Crystal; Symmetry; System; Theory; Remark; Result
Cd6 Hg1 Te7; #160; -; PBEsol; -; bulk modulus 41 GPa
InGa2AlSb4; P-42m; -; SevenNet-l3i5 (machine-learned potential); -; lowest optical phonon at the zone centre (negative if imaginary) 46.83 cm⁻¹
Au1 Cl1 S1; #2; -; optPBE-vdW; -; lowest optical phonon at the zone centre (negative if imaginary) 52.89 cm⁻¹
Au3 Mg1 Ti2; #123; -; r2SCAN+D3(BJ); -; theoretical band gap 0.00 eV
F6 Ga1 Tl1; #148; -; TPSSh; -; volume 14.2 Å³/atom
Fe1 Mn2 Zn1; #123; -; HSE06; doubtful: the cell isn't fully relaxed; volume 14.3 Å³/atom
Zn4S2SeTe; P3m1; -; PET-OMat-S+D3(BJ) (machine-learned potential); -; volume 22.3 Å³/atom
Al1 Co1 Ir1 Ti1; #216; in the HfIrCoAl lattice; LDA; doubtful: the smearing may have much effect on the result; net magnetic moment 0.21 μB/atom
In1 O4 V1; #88; -; CAM-B3LYP; -; theoretical smallest direct gap 6.540 eV
enargite-type Cu3PS4; -; -1.5% (010) biaxial strain, out-of-plane dimension fixed; PBEsol; doubtful; "mean electronic relative permittivity 10.19; long-wavelength refractive index (mean over directions) 3.192"
Au1 Hf1 In1; #216; under biaxial strain of +1% in the (001) plane; HSE06; -; theoretical smallest direct gap 1.113 eV
ordered Sc0.25Ga0.25Al0.5N; #8; -; PBEsol; -; formation energy -1.28 eV/atom
Cu1 Sb1 Sn2; #166; in the AuSn2Sb lattice; HSE06; -; "density of states within about 0.2 eV of the Fermi level 0.471 states/eV per atom; mean Fermi velocity 9.452 10⁵ m/s"
MnSnS4; P2/m; +1.5% shear strain between [010] and [001]; r2SCAN; -; net magnetic moment 0.50 μB/atom
Cd7 S4 Se3; #44; -; Stillinger-Weber (force field); -; volume 26.0 Å³/atom
ordered YTe0.25Se0.75At; #8; -; optB86b-vdW; doubtful: it includes the strain energy of another functional's geometry; formation energy -1.56 eV/atom